Simulation summary

Calculations on Hf$_{7}$Ru (I4/mmm) with DFT-r2SCAN yield a spectral reflectance at 589 nm of 57.06 %, an optical constant n at 589 nm of 2.907, an imaginary refractive index (589 nm) of 3.437, an optical constant n at 193 nm of 1.449 and an imaginary refractive index (193 nm) of 2.242.
With DFT-r2SCAN, we obtain for body-centered tetragonal In (uniaxial strain ε = +3% along [001]) an a of 3.211 Å, a lattice parameter c of 5.162 Å, a ρ of 7.162 g/cm³, an average nearest-neighbor distance of 3.211 Å, a minimum first-shell distance around In of 3.211 Å and a maximum first-shell bond length around indium of 3.438 Å. As measured, unstrained In (A6, I4/mmm) has a = 3.25, c = 4.95 Å (body-centred tetragonal cell). As measured, unstrained In (face-centred tetragonal, I4/mmm) has a density of 7.3 g/cm³ (293.2 K).
With SCAN, we obtain for SiGe (I-4m2) an atomic volume of 17 Å^3/atom.
Calculations on Mn$_{2}$CoNi$_{9}$ (P4/mmm) with MACE-MPA-0 (machine-learned potential) yield a wavenumber of the lowest-lying optical phonon at the Brillouin zone centre (negative if imaginary) of 104.5 cm^-1.